With DFT (r2SCAN), we obtain for trigonal Li₃PrSb₂ (space group #164) a real dielectric function ε1(633 nm) of 9.3 and an ε2 at 633 nm of 14.